Crystal; System; Method; Remark; Core-level C 1s binding-energy shift (relative to C bonded to 3 H and N in gaseous SiMe3(NMe2)) [eV]; Initial-state part of the C 1s shift (relative to C bonded to 3 H and N in gaseous SiMe3(NMe2)) [eV]; Final-state (screening) part of the C 1s shift (relative to C bonded to 3 H and N in gaseous SiMe3(NMe2)) [eV]
OCH₃-terminated α-cristobalite SiO₂(101) (4.9 OCH₃/nm²); "C atom (in C2H6N; bonded to 3 H and N; one of 2 alike) of reacted SiMe3(NMe2) (split into C3H9Si (on O) and C3H9N (with CH3 from the slab, with no bond to the surface)), coverage 0.61 per nm²"; r2SCAN ΔSCF on r2SCAN+rVV10 geometries; "not checked against measurements; other products may be lower"; -1.02; -0.28; -0.74